Q: What does PET-OMAD-S (machine-learned potential) give for ZnSnSb2 in I-42d (+2.4% biaxial strain in the (001) plane)?
A: The volume is 31.6 Å³/atom.